Computed values

Ge2Sn2S3Se (Pm) (at 6 GPa) was studied in DFT (PBEsol), where its longest distance from S to its first shell of neighbours equals 2.877 Å and its change in volume equals -9.133 %.